Simulation summary

Crystal & Space group & Case & Functional & Remark & Result \\
\hline
amorphous Ti72W18N10 & - & melt-quenched & LDA on PBEsol geometries & a learned potential made the glass & DOS at the Fermi level 1.1 states/(eV atom) \\
α-aluminum(III) oxide & R$\bar{3}$c & complex of La replacing Al and Si replacing Al, charge 0, spin 1/2, about C1 symmetry, nucleus: La with 9 O at 2.09 to 2.97 Å, part of the defect, 2.94 Å from the atom with the most spin & DD-PBE0 on HSE06 geometries & this charge is never the stable one & local spin population from Voronoi analysis 0.026 electrons \\
gas-phase abstraction ScCp2Cl + CH3 → ScCp2 + CH3Cl & - & - & r2SCAN-D4//ωB97X-D3(BJ) & the same calculation in ωB97M-V missed its lab check on transition metals' reaction enthalpies & Δ$_{r}$H(298 K) 153.2 kJ mol⁻¹ \\
gas-phase Ni(C$_{2}$H$_{4}$)(CO)⁺ production via e⁻ + Ni(C$_{2}$H$_{4}$)(CO)$_{2}$ → Ni(C$_{2}$H$_{4}$)(CO)⁺ + CO + 2e⁻ & - & - & CCSD(T)//ωB97X-D3(BJ) & not checked against measurements; some of this molecule's thresholds have a large triples correction & thermochemical threshold E$_{th}$(0 K) 9.03 eV \\
wurtzite aluminium nitride & P6$_{3}$mc & Ni replacing Al, charge 0, spin 3/2, about C3v symmetry, nucleus: Al with 4 N at 1.88 to 1.90 Å, 3.11 Å from the atom with the most spin, mean of 6 alike & HSE06 & the isotropic part lacks core polarization & ²⁷Al isotropic hyperfine coupling constant 0.63 MHz; b(²⁷Al) = (A$_{∥}$ − A$_{iso}$)/2 0.59 MHz \\
non-crystalline In-Ga oxide of metal composition In:Ga = 1:2 & - & In atom (bonded to 5 O; to 6 O without the defect; 3.31 Å from the defect) at interstitial H (charge -1; as a hydroxyl; nearest metals Ga at 2.3 Å, Ga at 2.4 Å, Ga at 2.6 Å, Ga at 3.0 Å and In at 3.3 Å) & r2SCAN & not checked against measurements; a learned potential made the glass; metals trap two of the electrons, and in HSE06 such forms are almost never as stable as charge +1; without the cell's charged background, about 0.2 eV higher per unit of positive charge; with the core hole its sign may differ & ΔE$_{B}$(In 1s, initial state) with respect to the pristine-film In average 0.35 eV; In 1s BE shift (initial state only, same atom, defective minus pristine) -0.02 eV \\
rutile GeO2 & P42/mnm & B on O's site & r2SCAN & - & QTAIM charge of the B atom with the defect in the +3 charge state 2.42 e \\
reaction H2O2* → 2 OH* on Ir(111) precovered with 1.9 hfac per nm² & - & 1.61 nm² cell, hfac: hexafluoroacetylacetonate & optB88-vdW//rev-vdW-DF2 & the same calculation in rev-vdW-DF2 missed its lab check on clean surfaces' barriers; the saddle has no imaginary mode on a rigid slab; the saddle is mainly another motion than the bond's breaking; the clean surface's cell may differ in width & transition-state destabilization relative to the clean surface, both energies referenced to the gas (positive = less stable) -0.31 eV \\
bare Pt(111) surface & - & ordered monolayer of the thiol C10H5F17S (R-SH → RS* + ½ H2, R = 1H,1H,2H,2H-perfluorodecyl) & rev-vdW-DF2 & not checked against measurements; a small difference, which magnifies errors & differential reaction energy per molecule from 2.50 to 3.00 molecules/nm² (negative = favorable) -1.3 eV; differential reaction energy per molecule from 3.00 to 3.75 molecules/nm² (negative = favorable) -2.0 eV \\
a Ga vacancy near the interface of amorphous HfO2 on amorphous InGa3Zn2O8 & - & 3.0 Å into the amorphous InGa3Zn2O8 from interface 1 & HISS & one site in one model; the defect moves or rebonds away from this site; includes a wider rearrangement of the stack; the same calculation in HSE06 missed its lab check & thermodynamic charge-state transition energy (+3/+2) measured from the valence band top of amorphous InGa$_{3}$Zn$_{2}$O$_{8}$ 1.24 eV \\
bare Ta(110) surface & - & ordered monolayer of the thiol C7H8S (R-SH → RS* + ½ H2, R = benzyl) & r2SCAN+rVV10 on rev-vdW-DF2 geometries & not checked against measurements; a small difference, which magnifies errors; at one density or more, a packing with broken molecules is lower, so the layer may not last & differential reaction energy per molecule from 4.35 to 5.21 molecules/nm² (negative = favorable) -2.0 eV \\
the reaction CH3CH(CH3)N* → CH3C(CH3)N* + H* on Al/Cu-terminated θ-CuAl2(101) & - & - & RPBE//rev-vdW-DF2 & not checked against measurements & reaction energy at infinite separation of the adsorbed species 0.33 eV \\
bare hexagonal La$_{2}$O$_{3}$(0001) & - & etch step *OH + *OH → *O + H2O(g) (H2O forming from OH and a neighbouring OH; once the site has reacted with 2 HF), cell area 1.20 nm² & r2SCAN+rVV10 & other bonds change too; the initial surface may have a lower form; the saddle covers only a later part of the step & zero-point vibrational energy correction to the barrier -0.08 eV \\
gas-phase ion-pair formation e⁻ + TaCl3(NMe2) → TaCl3⁻ + NMe2⁺ (rearranged) + e⁻ & - & - & B2GP-PLYP-D3(BJ)//ωB97X-D3(BJ) & not checked against measurements; a ground state's spin is unsure & thermochemical threshold E$_{th}$(0 K) 8.44 eV \\
Cl-adsorbed Au(111) (θ = 1.1 Cl/nm², initially adsorbate-free surface) & - & 0.87 nm² supercell & r2SCAN+rVV10 & - & mean q$_{Bader}$ of added Cl (fcc hollow, bonded to 3 Au) -0.43 e; average distance between an added Cl atom in an fcc hollow and its 3 bonded Au neighbors 2.633 Å \\
Ga dangling bond (backed by two As and one O) with added F near the interface of Al2O3 on Ga-terminated GaAs(001) & - & distance into GaAs from interface 1: 0.7 Å (upper cation-terminated (001) face of GaAs, Al$_{2}$O$_{3}$ overlayer) & r2SCAN & one site in one model; the site was built around H, so may be tight; a lower structure may be missing; the passivant also bonds to other atoms; not checked against measurements & binding energy of F referenced to interstitial F (8.4 Å into GaAs), Fermi energy at the VBM of GaAs, positive = bound 2.52 eV; binding energy (bound if positive) versus interstitial F at a depth of 8.4 Å in GaAs, Fermi energy at mid-gap of GaAs 2.52 eV; binding energy of F (positive for bound) referenced to the F interstitial 8.4 Å deep in GaAs, E$_{F}$ at the conduction-band minimum of GaAs 2.44 eV \\
monoclinic gallium sesquioxide & - & complex of S replacing O and Zn replacing Ga, charge +1, on the O site with 3 Ga at 1.84 to 1.94 Å and the Ga site with 6 O at 1.94 to 2.07 Å, atom: O with 1 S at 1.71 Å and 2 Ga at 1.96 to 2.18 Å, 1.7 Å from the defect & r2SCAN ΔSCF & such values missed their lab check & ΔE$_{B}$(O 1s) relative to the same site in the perfect lattice 2.06 eV; ΔE$_{B}$(O 1s) relative to the perfect-crystal O site average 1.84 eV; initial-state term of ΔE$_{B}$(O 1s) (defective minus perfect crystal, same site) 2.41 eV; core-hole screening component of the oxygen 1s XPS chemical shift vs. the same crystallographic site in the defect-free crystal -0.35 eV \\
bare NiSi (010) substrate (Pnma axes, b < a, c) & - & surface Ni atom (bonded to H and 5 Si, and to Si of the adsorbate; 0.2 Å above the adsorbate-free surface's top heavy atom) beside intact adsorbed SiH3(NMe2), adsorbate coverage of 0.89 per nm² & r2SCAN on r2SCAN+rVV10 geometries & the thin slab distorts; the surface is metastable, as it has a lower form & net Bader charge of the nickel atom in the ground state -0.17 e; Q$_{Bader}$ of Ni (final state, incl. core-hole charge) 0.14 e \\
Co(CH$_{2}$CHCH$_{2}$)(CO)$_{2}$/CoSi$_{2}$(110) with mixed Co/Si termination & - & - & rev-vdW-DF2 & - & longest carbon-oxygen bond length in the adsorbate 1.17 Å \\
zinc-blende GaP & F-43m & interstitial K, with the pure elements as reservoirs & r2SCAN with HSE06 band edges & a lower state may be missing; not checked against measurements & formation energy with the Fermi level at midgap 3.66 eV; defect charge state q (E$_{F}$ at midgap) 1 e \\
α-cristobalite SiO2(101) with 4.9 single silanols per nm² & - & Si atom (in a molecule with no bond to the surface; bonded to 2 H and 2 N) of intact adsorbed SiH2(NMe2)2, coverage 0.61 per nm² & r2SCAN ΔSCF on r2SCAN+rVV10 geometries & its lab check passed, but had no case like this & Si 2p3/2 core ionization energy (relative to the vacuum level of the surface with no adsorbate, calibrated using one experimental peak) 106.83 eV; Si 2p3/2 binding energy shift relative to the substrate peak -1.81 eV; initial-state component of the Si 2p3/2 binding energy shift with respect to the substrate line -1.37 eV; final-state contribution to the Si 2p3/2 core-level shift relative to the substrate peak -0.44 eV \\
NbAl3 & I4/mmm & D022 structure, in tension along [001], other stresses relaxed & r2SCAN & not checked against measurements; approximate; only a few wavevectors were tested & ideal strength (true stress, limited by phonon instability) 29.5 GPa; engineering strain at which the crystal first becomes unstable in tension 16.3 % \\
amorphous phase of In-Ga-Zn-O with 1:2:1 cation stoichiometry & - & O atom (bonded to 1 In, 2 Ga and 1 Zn; 3.51 Å from the defect) at an O vacancy (charge 0; the missing O was bonded to 1 In and 2 Zn; nearest metals Zn at 1.6 Å, In at 1.6 Å, Zn at 1.9 Å, Ga at 3.4 Å and Ga at 3.6 Å) & HSE06 on r2SCAN geometries & such values missed their lab check; a learned potential made the glass & electric quadrupole coupling constant C_Q of the O-17 nucleus -3.26 MHz \\
surface step Al(CH$_{3}$)$_{3}$(ads) → Al(CH$_{3}$)$_{2}$(ads) + CH$_{3}$(ads) on Al/Co-terminated CoAl(110) with a preadsorbed Cl coverage of 6.6 nm⁻² & - & supercell area of 0.91 nm² & rev-vdW-DF2 & this method puts whole depositions too far uphill & reaction energy at infinite separation of the adsorbed species -0.62 eV \\
SrF$_{2}$(s) & Fm-3m & etch reaction SrF2(s) + 2 CF3COOH(g) → Sr(CF3COO)2(g) + 2 HF(g) & rev-vdW-DF2//r2SCAN+rVV10 & only r2SCAN+rVV10 has a lab check's verdict & energy of the overall reaction per atom removed 3.24 eV \\
non-crystalline In-Zn oxide of metal composition In:Zn = 5:1 & - & O atom (neighbours In at 2.14 Å (which has 6 O), In at 2.15 Å (7 O), In at 2.19 Å (6 O), In at 2.26 Å (5 O)), quenched structure 6, no defects & r2SCAN ΔSCF & not checked against measurements; a learned potential made the glass & O 1s binding energy relative to the average for oxygen in the defect-free film 0.00 eV \\
H_O-doped Zn$_{2}$SnO$_{4}$ (P$_{4122}$) at 3.12% site fraction, 1.5×10²¹ H/cm³ & - & periodic dopant array (neutral), site among 3 Zn and 1 Sn, lattice not relaxed for doping (undoped r2SCAN), site symmetry 1, without SOC & LAK on r2SCAN geometries & the same calculation in HSE06 missed its lab check; the Fermi level is uncertain & E$_{F}$ − E$_{V}$ 3.601 eV; shift of the absorption edge to higher energy 1.333 eV \\
the aqueous cleavage of the B-O bond of B(OH)2-OSi(OH)3 (a cluster model of borosilicate glass) by acid hydrolysis with H3O⁺ & - & 2 further explicit waters, etchant at 1 mol/L, associative path & ωB97M-V/SMD//B3LYP-D4 & this method missed its lab check; the change with temperature is unreliable; probably too high, as the hydronium must stay beside the bond & Δ‡G at 80 °C (greatest increase from the reactants or any preceding local minimum) 75.6 kJ mol⁻¹; log10 of the pseudo-first-order Eyring rate constant per bond in s⁻¹ at 80 °C and 1 mol/L etchant 1.7; Δ‡G at 160 °C (greatest increase from the reactants or any preceding local minimum) 90.1 kJ mol⁻¹; log10 of the pseudo-first-order Eyring rate constant per bond in s⁻¹ at 160 °C and 1 mol/L etchant 2.1 \\
Zn substituting for Ni at the Σ3 (111)[1-10] symmetric tilt grain boundary in CsCl-type NiAl & - & 1.76 solute atoms per nm² & PBEsol & not checked against measurements & most-stable-site segregation energy, bulk NiAl same-site reference, negative when bound -0.50 eV \\
vacancy-compensated Tm-doped Hf$_{0.5}$Zr$_{0.5}$O$_{2}$ (monoclinic, P21/c) with 6.25% Tm on cation sites and 1.56% vacancies on O sites & - & zero external stress, random alloy modelled by one Hf$_{15}$Zr$_{15}$Tm$_{2}$O$_{63}$ SQS & r2SCAN+rVV10 & - & Bader charge of Tm (average) 2.21 e; Bader charge of Hf (average) 2.72 e; Bader charge of Zr (average) 2.68 e; Bader charge of O (average) -1.36 e \\
hydrogen interstitial (H_i) in amorphous In-Ga oxide with In:Ga = 1:1 & - & sample #7, 180 atoms & HSE06 (relaxed in HSE06) + transition-state theory with r2SCAN prefactors & a learned potential made the glass; the activation energy is too high, to judge by measurements & log10 of the defect diffusion coefficient in cm²/s for charge state +1 at 100 °C -22.5; log10 of the defect diffusion coefficient in cm²/s for charge state +1 at 200 °C -17.9 \\
cubic yttrium sesquioxide & Ia$\bar{3}$ & Mn replacing Y, Y site with O coordination number 6 and average bond distance 2.28 Å, supercell moment 4 μB for charge 0, 5 μB for charge -1 & DD-r2SCAN & such values missed their lab check & structural relaxation energy of the q = 0 state from the atomic positions of the q = -1 state 1.70 eV; Huang–Rhys factor on the q = 0 potential energy surface, starting from the q = -1 structure 37; accepting-mode phonon energy ħΩ for charge state 0, along the 0/-1 configuration coordinate 43 meV; structural relaxation energy of the q = -1 state from the atomic positions of the q = 0 state 1.93 eV; Huang–Rhys factor on the q = -1 potential energy surface, starting from the q = 0 structure 52; accepting-mode phonon energy ħΩ for charge state -1, along the 0/-1 configuration coordinate 34 meV \\